First-principles data

Crystal & Symmetry & System & Method & Result \\
\hline
triclinic AgAlSi$_3$O$_8$ & #2 & absolute temperature 300 K & r²SCAN & phononic part of the thermal conductivity for heat flow along the crystallographic a axis 1.9 W/m-K \\
rhombohedral CuRhF$_6$ & #148 & absolute temperature 600 K & r²SCAN & lattice thermal conductivity 5.1 W/m-K; lattice thermal conductivity without isotope scattering 5.1 W/m-K; lattice thermal conductivity at a grain size of 100 nm 4.3 W/m-K; thermal diffusivity α (lattice only) 1.5 mm²/s; ρc_v 3.43 MJ/(m³ K); heat-capacity-weighted anharmonic phonon linewidth as a percentage of frequency 5.7 \\
AgScP2O7 & C2 & at 300 K & r²SCAN & lattice thermal conductivity 2.4 W/m-K; lattice thermal conductivity without isotope scattering 2.4 W/m-K; heat-capacity-weighted anharmonic phonon linewidth as a percentage of frequency 3.9 \\
hexagonal KPuO$_2$(CO$_3$) & #194 & absolute temperature 300 K & r²SCAN & lattice thermal conductivity 2.7 W/m-K; lattice thermal conductivity at a grain size of 100 nm 2.3 W/m-K; thermal diffusivity α (lattice only) 1.3 mm²/s; heat-capacity-weighted anharmonic phonon linewidth as a percentage of frequency 2.7 \\